Calculated properties

Crystal, Space group, Theory, Result
InFeLa3S7, P63, DFT-r2SCAN, rate of change of the band gap with pressure -12.1 meV/GPa; calculated derivative of the band gap with respect to ln V 0.67 eV; calculated logarithmic volume derivative of the minimum direct bandgap 0.14 eV; volume scaling exponent of the magnetic moment 0.14; bulk modulus B 55.1 GPa
HfCr2K3Se6, C2/m, r²SCAN+rVV10, electric field gradient (EFG) Vzz at chromium nuclei -2.49 ×10²¹ V/m²; chromium electric field gradient (EFG) asymmetry parameter 0.35; magnitude of CQ(Cr) 9.02 MHz; frequency of the uppermost Cr NQR line 4.60 MHz; electric field gradient (EFG) Vzz at hafnium nuclei 6.18 ×10²¹ V/m²; hafnium electric field gradient (EFG) asymmetry parameter 0.66